1. NbSi2N4 in P63/mmc: r²SCAN volume 10.8 Å³/atom
2. Heusler Ni<sub>2</sub>VAl: r²SCAN formation energy -0.40 eV/atom
3. LiPd<sub>6</sub>In<sub>2</sub>B in Fm-3m, no. 225: r²SCAN formation energy -0.25 eV/atom
4. BiOS in Cmce: r2SCAN+rVV10 formation energy -0.93 eV/atom
5. Ti<sub>24</sub>W<sub>32</sub>C<sub>39</sub> in R-3m, no. 166: r²SCAN net magnetic moment 0.00 μB/atom
6. Si<sub>3</sub>BP<sub>5</sub> in P-3m1, no. 164: r2SCAN+rVV10 net magnetic moment 0.00 μB/atom
7. SnGe<sub>2</sub>O<sub>5</sub> in P-1, no. 2: r2SCAN+rVV10 volume 11.6 Å³/atom
8. MgMn<sub>2</sub>Te<sub>3</sub> in P4/nmm, no. 129: Slack's formula on r2SCAN+rVV10's elastic constants lattice thermal conductivity at 300 K by Slack's formula 1.1 W/(m K)